DFT results

crystal  symmetry  case  method  result  measured
Ti2VTeSe4  P63/mmc  -  r2SCAN+rVV10  volume 22 Å³/atom  -
Cu3HgMnSbO6  C2  start: HSE06  DFT (HSE06)  band gap of the HSE06 run from which G0W0 starts 1.31 eV  -
SrTi2H6  P2_1/m, No. 11  -  r²SCAN  energy of formation -0.5 eV/atom  -
MoAsO4  P2_1/c, No. 14  -  r2SCAN+U  volume 14 Å³/atom  -
Zn2BeO3  Cc, No. 9  -  r²SCAN  calculated band gap 2.5 eV  -
VGa  P4/mmm  double counting: fixed, bands: r2scan, kelvin: 600  r2SCAN+DMFT at 600 K with a fixed double counting  magnetic ions' share of the states at the poorer edge of the gap by DMFT, taken as 0 if there is no gap or a wide band sets it 0.00 %  -
Co2CrGe  P6_3/mmc, No. 194  double counting: fixed, bands: pbesol, kelvin: 600  PBEsol+DMFT at 600 K with a fixed double counting  magnetic ions' share of the states at the poorer edge of the gap by DMFT, taken as 0 if there is no gap or a wide band sets it 0.00 %  -
ZnGeAsP  I2_12_12_1, No. 24  -  HSE06  calculated band gap 1.7 eV  -
YHf3N5  Cmcm, No. 63  -  r²SCAN  volume 13 Å³/atom  -
FeRhAl2  P4/mmm  -  r²SCAN  bulk modulus 161 GPa  -
Au2Al3  R-3m, No. 166  -  r²SCAN  calculated band gap 0.0 eV  -
PbMnZrO5  P4/nmm  -  r2SCAN+U+rVV10  volume 15 Å³/atom  -
CuPd2F6  P21/c  -  HSE06  calculated least direct gap 3.48 eV  -
manganese distannide  I4/mcm, No. 140  -  r²SCAN  density 7.68 g/cm³; energy above competing phases 49 meV/atom; cohesive energy 3.23 eV/atom; states at Fermi level 0.36 per eV per atom  -
MoB  I41/amd  (001) surface  r²SCAN  work function 4.6 eV  -
HfTi8PbSi2C6  P3m1, No. 156  -  r²SCAN  density 6.44 g/cm³; energy above competing phases 57 meV/atom; cohesive energy 6.50 eV/atom; states at Fermi level 0.36 per eV per atom  -
Mg6CrO7  C2/m, No. 12  -  r²SCAN  shear modulus 118 GPa; Young's modulus 286 GPa  -
AlTiN  R3m  -  r²SCAN  density 3.95 g/cm³; energy above competing phases 149 meV/atom; cohesive energy 5.61 eV/atom; states at Fermi level 0.37 per eV per atom  -
cotunnite-type titanium dioxide  Pnma, No. 62  -  HSE06  calculated least direct gap 3.41 eV  TiO2 (anatase, I41/amd): smallest direct gap 3.5 eV
Zr3TaTc4C4(010) surface  Pma2, No. 28  -  PBEsol  work function 4.2 eV  -
AlB8  C2/m, No. 12  -  r²SCAN  energy above competing phases 6 meV/atom; states at Fermi level 0.05 per eV per atom  -
cupric oxide  C2/c, No. 15  -  r2SCAN+U  largest atomic moment 0.64 μB; magnetisation 0.00 T; lead of parallel spins over the best other order -51 meV per magnetic atom  CuO (phase not stated): ordered moment 0.68 μB (for Cu, very low temperature)
Sr3Tm2Si5  Cmcm, No. 63  -  r²SCAN  density 5.05 g/cm³; energy above competing phases 76 meV/atom; states at Fermi level 0.39 per eV per atom  -
FeCo2Pt3  Cmmm  -  r²SCAN  shear modulus 94 GPa; Young's modulus 246 GPa  -